Computed values

According to r2SCAN, cubic Ni3Al [No. 221] (L1₂, (111) plane, [-1-12] shear direction, other stresses zero) has a true shear stress (at 1.4% shear strain) of 0.98 GPa, a true shear stress (at 3.5% shear strain) of 2.65 GPa, a true shear stress (at 7% shear strain) of 6.00 GPa, a true shear stress (at 10.5% shear strain) of 9.39 GPa and a true shear stress (at 14% shear strain) of 12.9 GPa. According to r2SCAN, cubic GaSb [No. 216] ((111)[11-2] shear with a fixed superimposed hydrostatic pressure of 8 GPa, other stresses relaxed to their hydrostatic values, stress and strain in excess of the hydrostatic preload) has a true shear stress (at 21% shear strain) of 3.23 GPa, a true shear stress (at 24.5% shear strain) of 3.21 GPa and a true shear stress (at 28% shear strain) of 3.07 GPa. At the r2SCAN level, cubic In2O3 [No. 206] (bixbyite (Ia-3), shear system (011)[11-1] with the other five stress components relaxed) shows a true shear stress (at 1.4% shear strain) of 0.89 GPa, a true shear stress (at 3.5% shear strain) of 2.23 GPa, a true shear stress (at 7% shear strain) of 4.42 GPa, a true shear stress (at 10.5% shear strain) of 6.53 GPa, a true shear stress (at 14% shear strain) of 8.53 GPa and a true shear stress (at 17.5% shear strain) of 10.3 GPa. At the RPBE level, tetragonal In [No. 139] (bct structure, (011) plane sheared toward [11-1], with the other stresses relaxed) (remark: in r2SCAN the structure is unstable, or nearly so, even before it's strained; so low a stress is rough, and there may be a later peak) shows a true shear stress (at 1.4% shear strain) of 0.02 GPa, a true shear stress (at 3.5% shear strain) of 0.03 GPa, a true shear stress (at 7% shear strain) of 0.11 GPa, a true shear stress (at 10.5% shear strain) of 0.24 GPa, a true shear stress (at 14% shear strain) of 0.36 GPa and a true shear stress (at 17.5% shear strain) of 0.44 GPa. According to r2SCAN, cubic FeAl [No. 221] (shear plane (110), shear direction [001], remaining stresses zero) (remark: a lower, probably false magnetic state was set aside; run without spin, though a magnetic state lies lower at the highest stress) has a true shear stress (at 1.4% shear strain) of 2.28 GPa, a true shear stress (at 3.5% shear strain) of 5.65 GPa, a true shear stress (at 7% shear strain) of 10.9 GPa, a true shear stress (at 10.5% shear strain) of 15.6 GPa and a true shear stress (at 14% shear strain) of 19.3 GPa. At the RPBE level, a periodically ordered alloy containing 1 Sc_Ga per 6 Ga lattice sites in GaN [No. 186] (wurtzite, charge-neutral Ga5ScN6 supercell, space group P31m, (10-10)[-12-10] shear, other stress components relaxed) shows a true shear stress (at 21% shear strain) of 12.9 GPa, a true shear stress (at 24.5% shear strain) of 13.6 GPa, a true shear stress (at 28% shear strain) of 13.7 GPa and a true shear stress (at 31.5% shear strain) of 13.2 GPa. At the r2SCAN level, cubic Cu [No. 225] (shear plane (111), shear direction [1-10], remaining stresses zero) shows a true shear stress (at 17.5% shear strain) of 2.33 GPa. According to r2SCAN, cubic NiSi2 [No. 225] (fluorite, sheared on the (111) plane in the [11-2] direction, all other stresses relaxed to zero) has a true shear stress (at 21% shear strain) of 12.2 GPa, a true shear stress (at 23.8% shear strain) of 13.8 GPa, a true shear stress (at 24.5% shear strain) of 13.7 GPa, a true shear stress (at 25.4% shear strain) of 13.3 GPa, a true shear stress (at 26.2% shear strain) of 12.5 GPa and a true shear stress (at 28% shear strain) of 10.6 GPa. According to PBEsol, orthorhombic Ag3Sn [No. 59] (Strukturbericht D0_a, b < c < a setting, shearing along [010] on (001), other stresses held at zero) has a true shear stress (at 13% shear strain) of 2.74 GPa, a true shear stress (at 14% shear strain) of 2.60 GPa and a true shear stress (at 17.5% shear strain) of -0.70 GPa. According to PBEsol, TiSi2 [P6222] (C40 structure, in shear on (0001) along [01-10], other stresses relaxed) has a true shear stress (at 1.4% shear strain) of 1.32 GPa, a true shear stress (at 3.5% shear strain) of 3.27 GPa, a true shear stress (at 7% shear strain) of 6.35 GPa, a true shear stress (at 10.5% shear strain) of 8.98 GPa, a true shear stress (at 14% shear strain) of 10.8 GPa and a true shear stress (at 17.5% shear strain) of 12.1 GPa. According to PBEsol, cubic CoFe [No. 221] (shear plane (112), shear direction [-1-11], remaining stresses zero) has a true shear stress (at 19.2% shear strain) of 6.47 GPa and a true shear stress (at 21% shear strain) of 6.11 GPa. According to r2SCAN, cubic ZrN [No. 225] (shear plane (110), shear direction [001], remaining stresses zero) has a true shear stress (at 21% shear strain) of 29.7 GPa, a true shear stress (at 24.5% shear strain) of 35.1 GPa, a true shear stress (at 28% shear strain) of 40.0 GPa and a true shear stress (at 31.5% shear strain) of 44.5 GPa. According to PBEsol, hexagonal HfB2 [No. 191] (AlB2-type crystal, [2-1-10] shear loading on (0001), cell otherwise free to relax) has a true shear stress (at 21% shear strain) of 42.8 GPa, a true shear stress (at 24.5% shear strain) of 44.6 GPa, a true shear stress (at 28% shear strain) of 45.1 GPa and a true shear stress (at 31.5% shear strain) of 44.1 GPa. At the PBEsol level, hexagonal Co [No. 194] (relaxed shear on the (0001) plane in the [1-100] direction at a fixed hydrostatic pressure of −2 GPa, stress and strain measured from equilibrium at that pressure) shows a true shear stress (at 1.4% shear strain) of 1.54 GPa, a true shear stress (at 3.5% shear strain) of 3.76 GPa, a true shear stress (at 7% shear strain) of 6.79 GPa, a true shear stress (at 8.8% shear strain) of 7.54 GPa, a true shear stress (at 9.3% shear strain) of 7.61 GPa and a true shear stress (at 10.5% shear strain) of 7.37 GPa. At the RPBE level, tetragonal Mo5Si3 [No. 140] (W5Si3-type crystal, [001] shear loading on (010), cell otherwise free to relax) shows a true shear stress (at 21% shear strain) of 15.2 GPa, a true shear stress (at 24.5% shear strain) of 15.5 GPa, a true shear stress (at 28% shear strain) of 15.3 GPa and a true shear stress (at 31.5% shear strain) of 13.2 GPa. At the r2SCAN level, cubic CdS [No. 216] (shear plane (111), shear direction [1-10], remaining stresses zero) shows a true shear stress (at 38.5% shear strain) of 2.12 GPa. At the PBEsol level, tetragonal NbAl3 [No. 139] (D0₂₂, shear (001)/[010], all other stress components relaxed) shows a true shear stress (at 1.4% shear strain) of 1.54 GPa, a true shear stress (at 3.5% shear strain) of 3.81 GPa, a true shear stress (at 7% shear strain) of 7.43 GPa, a true shear stress (at 10.5% shear strain) of 10.7 GPa, a true shear stress (at 14% shear strain) of 13.6 GPa and a true shear stress (at 17.5% shear strain) of 15.8 GPa. At the r2SCAN level, cubic CaO [No. 225] (shear plane (111), shear direction [11-2], remaining stresses zero) shows a true shear stress (at 1.4% shear strain) of 1.18 GPa, a true shear stress (at 3.5% shear strain) of 2.98 GPa, a true shear stress (at 7% shear strain) of 5.99 GPa, a true shear stress (at 10.5% shear strain) of 8.92 GPa, a true shear stress (at 14% shear strain) of 11.7 GPa and a true shear stress (at 17.5% shear strain) of 14.1 GPa. At the PBEsol level, PtAl2 [Fm-3m] (fluorite-type structure, under a constant hydrostatic pressure of 8 GPa, in shear on (001) along [110], other stresses relaxed, stress and strain counted from the hydrostatic state) (remark: past the first instability in r2SCAN) shows a true shear stress (at 10.5% shear strain) of 4.47 GPa, a true shear stress (at 14% shear strain) of 5.44 GPa, a true shear stress (at 15.8% shear strain) of 5.68 GPa, a true shear stress (at 16.6% shear strain) of 5.73 GPa, a true shear stress (at 17.5% shear strain) of 5.71 GPa and a true shear stress (at 21% shear strain) of 5.96 GPa. At the RPBE level, cubic MgAl2O4 [No. 227] (spinel lattice, [11-2] shear in the (111) plane, with all other stresses relaxed) shows a true shear stress (at 21% shear strain) of 8.97 GPa, a true shear stress (at 24.5% shear strain) of 9.72 GPa, a true shear stress (at 28% shear strain) of 10.6 GPa and a true shear stress (at 31.5% shear strain) of 11.9 GPa. According to RPBE, an ordered alloy with Bi on 1 of 8 P sites in InP [F-43m] (neutral In8P7Bi cell of symmetry F-43m, in shear on (111) along [11-2], other stresses relaxed) has a true shear stress (at 1.4% shear strain) of 0.29 GPa, a true shear stress (at 3.5% shear strain) of 0.71 GPa, a true shear stress (at 7% shear strain) of 1.34 GPa, a true shear stress (at 10.5% shear strain) of 1.89 GPa, a true shear stress (at 14% shear strain) of 2.34 GPa and a true shear stress (at 17.5% shear strain) of 2.71 GPa. At the PBEsol level, a periodically ordered alloy containing 1 Sb_N per 8 N lattice sites in AlN [No. 186] (wurtzite, charge-neutral Al8N7Sb supercell, space group P3m1, (10-10)[-12-10] shear, other stress components relaxed) shows a true shear stress (at 17.5% shear strain) of 8.42 GPa, a true shear stress (at 21% shear strain) of 9.08 GPa, a true shear stress (at 21.9% shear strain) of 9.17 GPa, a true shear stress (at 22.3% shear strain) of 9.12 GPa and a true shear stress (at 22.8% shear strain) of 8.59 GPa. According to RPBE, SiC [P63mc] (wurtzite structure, in shear on (0001) along [1-100], other stresses relaxed) has a true shear stress (at 1.4% shear strain) of 2.10 GPa, a true shear stress (at 3.5% shear strain) of 5.22 GPa, a true shear stress (at 7% shear strain) of 10.3 GPa, a true shear stress (at 10.5% shear strain) of 15.1 GPa, a true shear stress (at 14% shear strain) of 19.4 GPa and a true shear stress (at 17.5% shear strain) of 23.3 GPa. At the RPBE level, cubic ScN [No. 225] (shear plane (110), shear direction [1-10], remaining stresses zero) (remark: past the first instability in r2SCAN) shows a true shear stress (at 7% shear strain) of 8.38 GPa, a true shear stress (at 10.5% shear strain) of 11.9 GPa, a true shear stress (at 14% shear strain) of 14.5 GPa, a true shear stress (at 17.5% shear strain) of 16.6 GPa, a true shear stress (at 21% shear strain) of 17.7 GPa and a true shear stress (at 24.5% shear strain) of 18.4 GPa. At the PBEsol level, cubic AlAs [No. 216] (shear plane (001), shear direction [100], remaining stresses zero) shows a true shear stress (at 21% shear strain) of 9.82 GPa, a true shear stress (at 24.5% shear strain) of 10.5 GPa, a true shear stress (at 28% shear strain) of 10.9 GPa and a true shear stress (at 31.5% shear strain) of 10.6 GPa. At the RPBE level, hexagonal InN [No. 186] (B4 structure, fully relaxed (pure) shear in the (0001)[1-100] system) shows a true shear stress (at 38.5% shear strain) of 9.68 GPa. According to r2SCAN, MoSi2 [P6222] (C40 structure, in shear on (0001) along [01-10], other stresses relaxed) (remark: treated as a metal, though r2SCAN gives it a small gap) has a true shear stress (at 21% shear strain) of 27.1 GPa, a true shear stress (at 22.3% shear strain) of 27.4 GPa, a true shear stress (at 24.5% shear strain) of 26.7 GPa and a true shear stress (at 28% shear strain) of 16.9 GPa. At the RPBE level, cubic CoAl [No. 221] (shear plane (110), shear direction [1-11], remaining stresses zero) shows a true shear stress (at 21% shear strain) of 11.3 GPa, a true shear stress (at 24.5% shear strain) of 11.8 GPa, a true shear stress (at 28% shear strain) of 12.3 GPa, a true shear stress (at 31.5% shear strain) of 12.4 GPa, a true shear stress (at 35% shear strain) of 12.1 GPa and a true shear stress (at 38.5% shear strain) of 11.6 GPa. At the RPBE level, CdSe [P63mc] (wurtzite structure, in shear on (10-10) along [-12-10], other stresses relaxed) shows a true shear stress (at 21% shear strain) of 2.26 GPa, a true shear stress (at 24.5% shear strain) of 2.42 GPa, a true shear stress (at 28% shear strain) of 2.52 GPa, a true shear stress (at 31.5% shear strain) of 2.56 GPa, a true shear stress (at 35% shear strain) of 2.54 GPa and a true shear stress (at 38.5% shear strain) of 2.38 GPa. According to PBEsol, cubic Ru [No. 225] (shear plane (110), shear direction [1-10], remaining stresses zero) has a true shear stress (at 1.4% shear strain) of 1.80 GPa, a true shear stress (at 3.5% shear strain) of 4.55 GPa, a true shear stress (at 7% shear strain) of 9.65 GPa and a true shear stress (at 10.5% shear strain) of 15.1 GPa.